Simulation summary

Within HSE06 on r2SCAN+rVV10 geometries, layered hexagonal (held flat) GaN with As on 8.33% of the anion sites (Ga48N44As4 periodic cell, no epitaxial constraint, relaxed lattice) (remark: this method missed its lab check) is found to have a calculated band gap (counting any defect levels) of 2.15 eV.

AlN, layered hexagonal, buckling suppressed by constraint, Gd dopant on 16.7% of cation sites (-1% biaxial strain relative to the wurtzite phase's (0001) plane, one Al40Gd8N48 SQS cell) was studied in r²SCAN (remark: the same calculation in HSE06 missed its lab check; 4f levels left out), where its calculated band gap (counting any defect levels) equals 2.80 eV.

Within HSE06 on r2SCAN+rVV10 geometries, the Ruddlesden-Popper phase Sr3Ti2O7 ((001) film at -3% biaxial strain, space group Ccce) (remark: not checked against measurements) is found to have a calculated band gap of 3.85 eV.

AlN:Be,O (rock salt, Be cation fraction 8.33%, O anion fraction 8.33%) (zero stress, one Al44Be4N44O4 special quasirandom structure (SQS)) was studied in GGA-PBEsol (remark: the same calculation in HSE06 missed its lab check), where its calculated band gap (counting any defect levels) equals 4.60 eV.

polar orthorhombic (Pca21) Hf0.5Zr0.5O2 with Sc on 6.25% of the cation sites and compensating vacancies on 1.56% of the O sites ((001) film at +1% biaxial strain, one quasi-random Hf15Zr15Sc2O63 cell) was studied in r²SCAN (remark: not checked against measurements), where its calculated band gap (counting any defect levels) equals 3.95 eV.

a WS2/MoS2/WS2 trilayer with a 3R-type lower interface and a 2H-type upper interface (AbA BcB CbC) (stacking listed bottom to top, anions in uppercase, layers strained to a common in-plane lattice constant) was studied in HSE06 on r2SCAN+rVV10 geometries (remark: not checked against measurements), where its calculated band gap equals 1.53 eV.

Within HSE06 on r2SCAN+rVV10 geometries, wurtzite GaN with Sc on 33.3% of the cation sites ((0001) film at +1% biaxial strain, one quasi-random Ga32Sc16N48 cell, uniform polarization reversal through the layered hexagonal structure) is found to have a calculated band gap (at the transition state) of 3.14 eV.

Within HSE, tetragonal (P42/nmc) Hf0.5Zr0.5O2 doped with La on 6.25% of the cation sites, with compensating vacancies on 1.56% and uncompensated vacancies on 3.12% of the O sites (zero stress, one Hf15Zr15La2O61 special quasirandom structure (SQS)) (remark: not checked against measurements; the tetragonal cell is distorted, and is tetragonal only on average) is found to have a calculated band gap (counting any defect levels) of 2.08 eV.

tetragonal (P42/nmc) ZrO2 with La on 6.25% of the cation sites, compensating vacancies on 1.56% of the O sites and uncompensated vacancies on 1.56% of the O sites (stress-free, one quasi-random Zr30La2O62 cell) was studied in HSE06 on r2SCAN+rVV10 geometries (remark: not checked against measurements), where its calculated band gap (counting any defect levels) equals 2.11 eV.

Within LDA, wurtzite AlN with Lu on 16.7% of the cation sites ((0001) film at +2% biaxial strain, one quasi-random Al40Lu8N48 cell) (remark: the same calculation in HSE06 missed its lab check) is found to have a calculated band gap (counting any defect levels) of 3.42 eV.

monoclinic (P21/c) Hf0.5Zr0.5O2 with Ca on 3.12% of the cation sites and compensating vacancies on 1.56% of the O sites (clamped to the polar phase's (001) plane at 0% biaxial strain, in its own lowest orientation, one quasi-random Zr16Hf15CaO63 cell) was studied in HSE06 on r2SCAN+rVV10 geometries (remark: not checked against measurements), where its calculated band gap (counting any defect levels) equals 5.35 eV.

Within r²SCAN, antipolar orthorhombic (Pbca) ZrO2 doped with 3.12 cat.% Ba, charge-compensated by oxygen vacancies on 1.56% of the O sites (εxx = εyy = +2% referred to the polar phase's (111) plane, this phase's own lowest-energy orientation, one SQS realization, Zr31BaO63) (remark: not checked against measurements) is found to have a calculated band gap (counting any defect levels) of 4.12 eV.

Within HSE06 on r2SCAN+rVV10 geometries, an antiparallel bilayer of PtS2 in AbC AcB stacking (sites lettered from the bottom, anions in capitals) (remark: not checked against measurements) is found to have a calculated band gap of 1.94 eV.

Within r²SCAN, (Zn, O)-codoped zb-AlN (Zn on 8.33% of cation sites, O on 8.33% of anion sites) (zero stress, one Al44Zn4N44O4 special quasirandom structure (SQS)) (remark: the same calculation in HSE06 missed its lab check) is found to have a calculated band gap (counting any defect levels) of 3.75 eV.

polar orthorhombic (Pca21) HfO2 with Co on 3.12% of the cation sites and compensating vacancies on 1.56% of the O sites (stress-free, one quasi-random Hf31CoO63 cell, uniform polarization reversal through the tetragonal structure) was studied in HSE06 on r2SCAN+rVV10 geometries, where its calculated band gap (at the transition state) equals 4.74 eV.

Within HSE06 on r2SCAN+rVV10 geometries, perovskite CaHfO3 ((110) film at +2% biaxial strain, space group Pnma) (remark: not checked against measurements) is found to have a calculated band gap of 6.21 eV.

Within HSE06 on r2SCAN+rVV10 geometries, wurtzite Al0.67Sc0.33N carrying Be on the cation sublattice at 2.08% site occupancy and O on the anion sublattice at 2.08% site occupancy (0 GPa, one Al31Sc16BeN47O quasirandom supercell, lowest of the unconstrained ferroelectric switching paths found, 48 formula units) is found to have a calculated band gap (at the transition state) of 3.99 eV.

Within r2SCAN+rVV10, the 180-degree domain wall lying in (100) in ferroelectric Pca21 Hf0.5Zr0.5O2 (with the tetragonal pattern kept and the polar layers in register, cations ordered in planes that alternate along c, at +2% biaxial strain across the polar axis) (remark: not checked against measurements) is found to have a calculated band gap (of a single domain, on the supercell's k-mesh) of 4.49 eV, a calculated band gap (with the walls, on the supercell's k-mesh) of 4.26 eV, a valence band edge relative to a single domain's of 0.15 eV and a conduction band edge relative to a single domain's of -0.08 eV.

Li and Nb co-doped wurtzite GaN (4.17% and 4.17% of cation sites, respectively) (zero stress, one Ga44Li2Nb2N48 special quasirandom structure (SQS)) was studied in HSE (remark: this method missed its lab check), where its calculated band gap (counting any defect levels) equals 3.03 eV.

Within HSE06 on r2SCAN+rVV10 geometries, the 180° domain wall on (10-10) in wurtzite GaP (the zigzag inversion boundary IDB*, at -3% biaxial strain across the polar axis) (remark: not checked against measurements; small changes of the gap are unreliable) is found to have a calculated band gap (of a single domain, on the supercell's k-mesh) of 1.99 eV, a calculated band gap (with the walls, on the supercell's k-mesh) of 2.06 eV, a valence band edge relative to a single domain's of -0.04 eV and a conduction band edge relative to a single domain's of 0.03 eV.

bilayer SnS2 stacked AbC AcB with one layer rotated in plane by 180° (layers pressed together at 4 GPa, registry given from bottom to top, anions as capital letters) was studied in rev-vdW-DF2 (remark: not checked against measurements), where its calculated band gap equals 1.17 eV.

the 180-degree domain wall lying in (100) in ferroelectric Pca21 HfO2 (tetragonal distortion pattern preserved, polar layers aligned, strain perpendicular to the polar axis of 0% along a and +3% along b) was studied in HSE06 on r2SCAN+rVV10 geometries (remark: not checked against measurements), where its calculated band gap (of a single domain, on the supercell's k-mesh) equals 6.05 eV, its calculated band gap (with the walls, on the supercell's k-mesh) equals 5.89 eV, its valence band edge relative to a single domain's equals 0.04 eV and its conduction band edge relative to a single domain's equals -0.12 eV.

Zr-doped o-HfO2 (Pca2₁) at 50% of the cation sites, with the dopants layered in successive adjacent cation planes perpendicular to a (Hf16Zr16O64 periodic cell, no epitaxial constraint, relaxed lattice) was studied in HSE, where its calculated band gap (counting any defect levels) equals 5.73 eV.

Within HSE06 on r2SCAN+rVV10 geometries, wurtzite AlN with Sc on 41.7% of the cation sites ((0001) film at +2% biaxial strain, one quasi-random Al28Sc20N48 cell, lowest unconstrained path found for polarization reversal in 48 formula units) is found to have a calculated band gap (at the transition state) of 3.10 eV.